DFT results

HSE06 predicts that B on the Si site (B_Si) in hafnon (hafnium silicate) (lowest-energy configuration for each charge state) (remark: the supercell may bias an open shell's anisotropy; not checked against measurements) has a CTL (0/-1) referenced to the valence band edge, cell volume changed hydrostatically by -1.5% of 1.151 eV, a CTL (0/-1) referenced to the valence band edge, cell volume changed hydrostatically by +1.5% of 1.182 eV, a thermodynamic transition level ε(0/-1) relative to the valence band maximum under -2% biaxial strain in the (001) plane of 1.088 eV, a thermodynamic transition level ε(0/-1) relative to the valence band maximum under +2% biaxial strain in the (001) plane of 1.226 eV, a (0/-1) charge transition level above the VBM at -1% strain under uniaxial stress along [100], most favorable defect orientation of 1.182 eV and a (0/-1) charge transition level above the VBM at +1% strain under uniaxial stress along [100], most favorable defect orientation of 1.217 eV.
HSE06 gives Ir on the Ga site (Ir_Ga) in InGaZnO4 (IGZO) (P2/m, no. 10) (ordered-cation model, ground-state structure for each q) (remark: the supercell may bias an open shell's anisotropy; not checked against measurements) a CTL (+2/+1) referenced to the valence band edge, cell volume changed hydrostatically by -1.5% of 1.291 eV, a CTL (+2/+1) referenced to the valence band edge, cell volume changed hydrostatically by +1.5% of 1.393 eV, a thermodynamic transition level ε(+2/+1) relative to the valence band maximum under -2% biaxial strain in the (001) plane of 1.407 eV, a thermodynamic transition level ε(+2/+1) relative to the valence band maximum under +2% biaxial strain in the (001) plane of 1.324 eV, a Fermi level above E_V at which the stable charge state changes between +2 and +1, at -1% strain under uniaxial stress along [100] of 1.300 eV and a Fermi level above E_V at which the stable charge state changes between +2 and +1, at +1% strain under uniaxial stress along [100] of 1.386 eV.
HSE06 predicts that Na on the Mg site paired with an O vacancy (Na_Mg–V_O) in MgO (magnesium oxide) (lowest-energy configuration for each charge state) (remark: the supercell may bias an open shell's anisotropy; not checked against measurements) has a CTL (0/-1) referenced to the valence band edge, cell volume changed hydrostatically by -1.5% of 4.450 eV, a CTL (0/-1) referenced to the valence band edge, cell volume changed hydrostatically by +1.5% of 4.404 eV, an E_v-referenced 0/-1 charge-state transition energy at -2% biaxial strain in the (001) plane, most favourable orientation of 4.424 eV, an E_v-referenced 0/-1 charge-state transition energy at +2% biaxial strain in the (001) plane, most favourable orientation of 4.377 eV, a (0/-1) charge transition level above the VBM at -1% strain under uniaxial stress along [110], most favorable defect orientation of 4.408 eV and a (0/-1) charge transition level above the VBM at +1% strain under uniaxial stress along [110], most favorable defect orientation of 4.379 eV.
HSE06 predicts that Ni on the Ge site (Ni_Ge) in rutile germanium dioxide (P4_2/mnm, no. 136) (lowest-energy configuration for each charge state) (remark: the supercell may bias an open shell's anisotropy; not checked against measurements) has a CTL (0/-1) referenced to the valence band edge, cell volume changed hydrostatically by -1.5% of 1.298 eV, a CTL (0/-1) referenced to the valence band edge, cell volume changed hydrostatically by +1.5% of 1.087 eV, a thermodynamic transition level ε(0/-1) relative to the valence band maximum under -2% biaxial strain in the (001) plane of 1.483 eV, a thermodynamic transition level ε(0/-1) relative to the valence band maximum under +2% biaxial strain in the (001) plane of 0.934 eV, a Fermi level above E_V at which the stable charge state changes between 0 and -1, at -1% strain under uniaxial stress along [100] of 1.235 eV and a Fermi level above E_V at which the stable charge state changes between 0 and -1, at +1% strain under uniaxial stress along [100] of 1.159 eV.
HSE06 gives B on the Al site paired with interstitial N (B_Al–N_i) in AlN (aluminum nitride) (lowest-energy configuration for each charge state) (remark: not checked against measurements) a CTL (0/-1) referenced to the valence band edge, cell volume changed hydrostatically by -1.5% of 2.729 eV, a CTL (0/-1) referenced to the valence band edge, cell volume changed hydrostatically by +1.5% of 2.714 eV, a thermodynamic transition level ε(0/-1) relative to the valence band maximum under -2% biaxial strain in the (001) plane of 2.836 eV, a thermodynamic transition level ε(0/-1) relative to the valence band maximum under +2% biaxial strain in the (001) plane of 2.560 eV, a (0/-1) charge transition level above the VBM at -1% strain under uniaxial stress along [100], most favorable defect orientation of 2.755 eV and a (0/-1) charge transition level above the VBM at +1% strain under uniaxial stress along [100], most favorable defect orientation of 2.688 eV.
HSE06 predicts that Cl on the C site paired with F in an interstitial position (Cl_C–F_i) in 4H-silicon carbide (P6_3mc, no. 186) (lowest-energy configuration for each charge state) (remark: its two charges lie on unlike sites or axes; not checked against measurements) has a CTL (+2/+1) referenced to the valence band edge, cell volume changed hydrostatically by -1.5% of 2.282 eV, a CTL (+2/+1) referenced to the valence band edge, cell volume changed hydrostatically by +1.5% of 2.217 eV, a thermodynamic transition level ε(+2/+1) relative to the valence band maximum under -2% biaxial strain in the (001) plane of 2.163 eV, a thermodynamic transition level ε(+2/+1) relative to the valence band maximum under +2% biaxial strain in the (001) plane of 2.130 eV, a (+2/+1) charge transition level above the VBM at -1% strain under uniaxial stress along [100], most favorable defect orientation of 2.197 eV and a (+2/+1) charge transition level above the VBM at +1% strain under uniaxial stress along [100], most favorable defect orientation of 2.209 eV.
HSE06 predicts that Mo in an interstitial position (Mo_i) in baddeleyite-type hafnium oxide (lowest-energy configuration for each charge state) (remark: the spin is unsure; the supercell may bias an open shell's anisotropy; not checked against measurements) has a CTL (+1/0) referenced to the valence band edge, cell volume changed hydrostatically by -1.5% of 4.407 eV, a CTL (+1/0) referenced to the valence band edge, cell volume changed hydrostatically by +1.5% of 4.427 eV, a thermodynamic transition level ε(+1/0) relative to the valence band maximum under -2% biaxial strain in the (001) plane of 4.418 eV, a thermodynamic transition level ε(+1/0) relative to the valence band maximum under +2% biaxial strain in the (001) plane of 4.412 eV, a Fermi level above E_V at which the stable charge state changes between +1 and 0, at -1% strain under uniaxial stress along [100] of 4.412 eV and a Fermi level above E_V at which the stable charge state changes between +1 and 0, at +1% strain under uniaxial stress along [100] of 4.407 eV.
HSE06 predicts that Mg on the Si site paired with a N vacancy (Mg_Si–V_N) in beta-silicon nitride (P6_3/m, no. 176) (lowest-energy configuration for each charge state) (remark: not checked against measurements) has a CTL (+1/-1) referenced to the valence band edge, cell volume changed hydrostatically by -1.5% of 1.209 eV, a CTL (+1/-1) referenced to the valence band edge, cell volume changed hydrostatically by +1.5% of 1.389 eV, a thermodynamic transition level ε(+1/-1) relative to the valence band maximum under -2% biaxial strain in the (001) plane of 1.034 eV, a (+1/-1) charge transition level above the VBM at -1% strain under uniaxial stress along [100], most favorable defect orientation of 1.267 eV and a (+1/-1) charge transition level above the VBM at +1% strain under uniaxial stress along [100], most favorable defect orientation of 1.338 eV.
HSE06 gives substitutional Al paired with substitutional B (Al_C–B_C) in cubic diamond (carbon) (lowest-energy configuration for each charge state) a CTL (0/-1) referenced to the valence band edge, cell volume changed hydrostatically by -1.5% of 2.307 eV, a CTL (0/-1) referenced to the valence band edge, cell volume changed hydrostatically by +1.5% of 2.238 eV, an E_v-referenced 0/-1 charge-state transition energy at -2% biaxial strain in the (001) plane, most favourable orientation of 2.242 eV, an E_v-referenced 0/-1 charge-state transition energy at +2% biaxial strain in the (001) plane, most favourable orientation of 1.967 eV, a (0/-1) charge transition level above the VBM at -1% strain under uniaxial stress along [110], most favorable defect orientation of 2.271 eV and a (0/-1) charge transition level above the VBM at +1% strain under uniaxial stress along [110], most favorable defect orientation of 2.211 eV.
HSE06 gives N on the O site paired with F in an interstitial position (N_O–F_i) in alpha-quartz silica (lowest-energy configuration for each charge state) (remark: the supercell may bias an open shell's anisotropy; not checked against measurements) a CTL (+1/0) referenced to the valence band edge, cell volume changed hydrostatically by -1.5% of 1.685 eV, a CTL (+1/0) referenced to the valence band edge, cell volume changed hydrostatically by +1.5% of 1.661 eV, a thermodynamic transition level ε(+1/0) relative to the valence band maximum under -2% biaxial strain in the (001) plane of 1.719 eV, a thermodynamic transition level ε(+1/0) relative to the valence band maximum under +2% biaxial strain in the (001) plane of 1.627 eV, a (+1/0) charge transition level above the VBM at -1% strain under uniaxial stress along [100], most favorable defect orientation of 1.673 eV and a (+1/0) charge transition level above the VBM at +1% strain under uniaxial stress along [100], most favorable defect orientation of 1.647 eV.
HSE06 gives an oxygen divacancy (V_O–V_O) in θ-alumina (lowest-energy configuration for each charge state) (remark: its two charges lie on unlike sites or axes; not checked against measurements) a CTL (+2/0) referenced to the valence band edge, cell volume changed hydrostatically by -1.5% of 3.369 eV, a CTL (+2/0) referenced to the valence band edge, cell volume changed hydrostatically by +1.5% of 3.474 eV, a thermodynamic transition level ε(+2/0) relative to the valence band maximum under -2% biaxial strain in the (001) plane of 3.363 eV, a thermodynamic transition level ε(+2/0) relative to the valence band maximum under +2% biaxial strain in the (001) plane of 3.518 eV, a Fermi level above E_V at which the stable charge state changes between +2 and 0, at -1% strain under uniaxial stress along [100] of 3.431 eV and a Fermi level above E_V at which the stable charge state changes between +2 and 0, at +1% strain under uniaxial stress along [100] of 3.414 eV.
HSE06 gives an As antisite on the Al site (As_Al) in AlAs (aluminum arsenide) (lowest-energy configuration for each charge state) (remark: not checked against measurements) a CTL (+1/0) referenced to the valence band edge, cell volume changed hydrostatically by -1.5% of 1.134 eV, a CTL (+1/0) referenced to the valence band edge, cell volume changed hydrostatically by +1.5% of 1.086 eV, a thermodynamic transition level ε(+1/0) relative to the valence band maximum under -2% biaxial strain in the (001) plane of 1.061 eV, a thermodynamic transition level ε(+1/0) relative to the valence band maximum under +2% biaxial strain in the (001) plane of 0.943 eV, a Fermi level above E_V at which the stable charge state changes between +1 and 0, at -1% strain under uniaxial stress along [110] of 1.054 eV and a Fermi level above E_V at which the stable charge state changes between +1 and 0, at +1% strain under uniaxial stress along [110] of 1.068 eV.
HSE06 predicts that interstitial Nb in diamond cubic Si (Fd-3m) (in its lowest form at each charge) (remark: the spin is unsure) has a CTL (+1/0) referenced to the valence band edge, cell volume changed hydrostatically by -1.5% of 0.560 eV, a CTL (+1/0) referenced to the valence band edge, cell volume changed hydrostatically by +1.5% of 0.606 eV, an E_v-referenced +1/0 charge-state transition energy at -2% biaxial strain in the (001) plane, most favourable orientation of 0.451 eV, an E_v-referenced +1/0 charge-state transition energy at +2% biaxial strain in the (001) plane, most favourable orientation of 0.457 eV, a (+1/0) charge transition level above the VBM at -1% strain under uniaxial stress along [110], most favorable defect orientation of 0.496 eV and a (+1/0) charge transition level above the VBM at +1% strain under uniaxial stress along [110], most favorable defect orientation of 0.547 eV.
HSE06 predicts that N on the O site paired with N on the O site (N_O–N_O) in bixbyite indium oxide (lowest-energy configuration for each charge state) (remark: the supercell may bias an open shell's anisotropy; not checked against measurements) has a CTL (+3/+2) referenced to the valence band edge, cell volume changed hydrostatically by -1.5% of 1.552 eV, a CTL (+3/+2) referenced to the valence band edge, cell volume changed hydrostatically by +1.5% of 1.768 eV, an E_v-referenced +3/+2 charge-state transition energy at -2% biaxial strain in the (001) plane, most favourable orientation of 1.396 eV, an E_v-referenced +3/+2 charge-state transition energy at +2% biaxial strain in the (001) plane, most favourable orientation of 1.740 eV, a (+3/+2) charge transition level above the VBM at -1% strain under uniaxial stress along [110], most favorable defect orientation of 1.617 eV and a (+3/+2) charge transition level above the VBM at +1% strain under uniaxial stress along [110], most favorable defect orientation of 1.677 eV.
HSE06 gives O on the N site paired with H in an interstitial position (O_N–H_i) in GaN (gallium nitride) (lowest-energy configuration for each charge state) (remark: the pair may not be bound; not checked against measurements) a CTL (+2/0) referenced to the valence band edge, cell volume changed hydrostatically by -1.5% of 2.087 eV, a CTL (+2/0) referenced to the valence band edge, cell volume changed hydrostatically by +1.5% of 2.117 eV, a thermodynamic transition level ε(+2/0) relative to the valence band maximum under -2% biaxial strain in the (001) plane of 1.992 eV, a thermodynamic transition level ε(+2/0) relative to the valence band maximum under +2% biaxial strain in the (001) plane of 2.081 eV, a (+2/0) charge transition level above the VBM at -1% strain under uniaxial stress along [100], most favorable defect orientation of 2.048 eV and a (+2/0) charge transition level above the VBM at +1% strain under uniaxial stress along [100], most favorable defect orientation of 2.094 eV.
HSE06 predicts that substitutional Ru (Ru_Ge) in Ge (germanium) (lowest-energy configuration for each charge state) has a CTL (0/-1) referenced to the valence band edge, cell volume changed hydrostatically by -1.5% of 0.772 eV and an E_v-referenced 0/-1 charge-state transition energy at -2% biaxial strain in the (001) plane, most favourable orientation of 0.593 eV.
HSE06 predicts that Mg on the Ga site paired with H in an interstitial position (Mg_Ga–H_i) in GaP (gallium phosphide) (lowest-energy configuration for each charge state) (remark: the pair may not be bound; not checked against measurements) has a CTL (0/-2) referenced to the valence band edge, cell volume changed hydrostatically by -1.5% of 1.778 eV, a CTL (0/-2) referenced to the valence band edge, cell volume changed hydrostatically by +1.5% of 1.824 eV and a (0/-2) charge transition level above the VBM at +1% strain under uniaxial stress along [110], most favorable defect orientation of 1.770 eV.
HSE06 gives interstitial H next to interstitial O in hexagonal La2O3 (P-3m1) (in its lowest form at each charge) (remark: the same atoms are lower as another defect; the pair may not be bound; the supercell may bias an open shell's anisotropy; not checked against measurements) a CTL (+2/+1) referenced to the valence band edge, cell volume changed hydrostatically by -1.5% of 0.406 eV, a CTL (+2/+1) referenced to the valence band edge, cell volume changed hydrostatically by +1.5% of 0.471 eV, a thermodynamic transition level ε(+2/+1) relative to the valence band maximum under -2% biaxial strain in the (001) plane of 0.390 eV, a thermodynamic transition level ε(+2/+1) relative to the valence band maximum under +2% biaxial strain in the (001) plane of 0.377 eV, a (+2/+1) charge transition level above the VBM at -1% strain under uniaxial stress along [100], most favorable defect orientation of 0.395 eV and a (+2/+1) charge transition level above the VBM at +1% strain under uniaxial stress along [100], most favorable defect orientation of 0.420 eV.
HSE06 predicts that a vacancy of As in cubic BAs (F-43m) (in its lowest form at each charge) (remark: the same atoms are lower as another defect; not checked against measurements) has a CTL (+1/0) referenced to the valence band edge, cell volume changed hydrostatically by -1.5% of 0.843 eV, a CTL (+1/0) referenced to the valence band edge, cell volume changed hydrostatically by +1.5% of 0.871 eV, an E_v-referenced +1/0 charge-state transition energy at -2% biaxial strain in the (001) plane, most favourable orientation of 0.653 eV, an E_v-referenced +1/0 charge-state transition energy at +2% biaxial strain in the (001) plane, most favourable orientation of 0.655 eV, a (+1/0) charge transition level above the VBM at -1% strain under uniaxial stress along [110], most favorable defect orientation of 0.755 eV and a (+1/0) charge transition level above the VBM at +1% strain under uniaxial stress along [110], most favorable defect orientation of 0.775 eV.
HSE06 predicts that Mg on the Ga site (Mg_Ga) in monoclinic gallium oxide (lowest-energy configuration for each charge state) (remark: the supercell may bias an open shell's anisotropy; not checked against measurements) has a CTL (+1/0) referenced to the valence band edge, cell volume changed hydrostatically by -1.5% of 0.382 eV, a CTL (+1/0) referenced to the valence band edge, cell volume changed hydrostatically by +1.5% of 0.438 eV, a thermodynamic transition level ε(+1/0) relative to the valence band maximum under -2% biaxial strain in the (001) plane of 0.256 eV, a thermodynamic transition level ε(+1/0) relative to the valence band maximum under +2% biaxial strain in the (001) plane of 0.498 eV, a Fermi level above E_V at which the stable charge state changes between +1 and 0, at -1% strain under uniaxial stress along [100] of 0.366 eV and a Fermi level above E_V at which the stable charge state changes between +1 and 0, at +1% strain under uniaxial stress along [100] of 0.454 eV.
HSE06 gives C on the O site paired with N on the O site (C_O–N_O) in monoclinic zirconia (lowest-energy configuration for each charge state) (remark: the supercell may bias an open shell's anisotropy; not checked against measurements) a CTL (+3/+2) referenced to the valence band edge, cell volume changed hydrostatically by -1.5% of 2.929 eV, a CTL (+3/+2) referenced to the valence band edge, cell volume changed hydrostatically by +1.5% of 3.027 eV, a thermodynamic transition level ε(+3/+2) relative to the valence band maximum under -2% biaxial strain in the (001) plane of 2.986 eV, a thermodynamic transition level ε(+3/+2) relative to the valence band maximum under +2% biaxial strain in the (001) plane of 3.048 eV, a Fermi level above E_V at which the stable charge state changes between +3 and +2, at -1% strain under uniaxial stress along [100] of 3.002 eV and a Fermi level above E_V at which the stable charge state changes between +3 and +2, at +1% strain under uniaxial stress along [100] of 2.939 eV.
HSE06 gives Sn on the Ti site (Sn_Ti) in anatase (titanium dioxide) (lowest-energy configuration for each charge state) (remark: the supercell may bias an open shell's anisotropy; not checked against measurements) a CTL (+1/0) referenced to the valence band edge, cell volume changed hydrostatically by -1.5% of 0.575 eV, a thermodynamic transition level ε(+1/0) relative to the valence band maximum under -2% biaxial strain in the (001) plane of 0.581 eV and a (+1/0) charge transition level above the VBM at -1% strain under uniaxial stress along [100], most favorable defect orientation of 0.629 eV.
HSE06 predicts that interstitial P (P_i) in InP (indium phosphide) (lowest-energy configuration for each charge state) has a CTL (+1/0) referenced to the valence band edge, cell volume changed hydrostatically by -1.5% of 1.005 eV, a CTL (+1/0) referenced to the valence band edge, cell volume changed hydrostatically by +1.5% of 0.998 eV, a (+1/0) charge transition level above the VBM at -1% strain under uniaxial stress along [110], most favorable defect orientation of 1.000 eV and a (+1/0) charge transition level above the VBM at +1% strain under uniaxial stress along [110], most favorable defect orientation of 0.970 eV.
HSE06 gives La on the Hf site paired with H in an interstitial position (La_Hf–H_i) in HfZrO4 (HZO) (Pc, no. 7) (ordered alloy, ground-state structure in each charge state) (remark: not checked against measurements) a CTL (0/-2) referenced to the valence band edge, cell volume changed hydrostatically by -1.5% of 3.880 eV, a CTL (0/-2) referenced to the valence band edge, cell volume changed hydrostatically by +1.5% of 3.860 eV, a thermodynamic transition level ε(0/-2) relative to the valence band maximum under -2% biaxial strain in the (001) plane of 3.781 eV, a thermodynamic transition level ε(0/-2) relative to the valence band maximum under +2% biaxial strain in the (001) plane of 3.939 eV, a Fermi level above E_V at which the stable charge state changes between 0 and -2, at -1% strain under uniaxial stress along [100] of 3.836 eV and a Fermi level above E_V at which the stable charge state changes between 0 and -2, at +1% strain under uniaxial stress along [100] of 3.893 eV.
HSE06 predicts that Al on the Sn site paired with an O vacancy (Al_Sn–V_O) in cassiterite (tin dioxide) (lowest-energy configuration for each charge state) (remark: the supercell may bias an open shell's anisotropy; its two charges lie on unlike sites or axes; not checked against measurements) has a CTL (+2/+1) referenced to the valence band edge, cell volume changed hydrostatically by -1.5% of 0.053 eV, a CTL (+2/+1) referenced to the valence band edge, cell volume changed hydrostatically by +1.5% of 0.113 eV, a thermodynamic transition level ε(+2/+1) relative to the valence band maximum under -2% biaxial strain in the (001) plane of 0.051 eV, a thermodynamic transition level ε(+2/+1) relative to the valence band maximum under +2% biaxial strain in the (001) plane of 0.152 eV, a (+2/+1) charge transition level above the VBM at -1% strain under uniaxial stress along [100], most favorable defect orientation of 0.083 eV and a (+2/+1) charge transition level above the VBM at +1% strain under uniaxial stress along [100], most favorable defect orientation of 0.091 eV.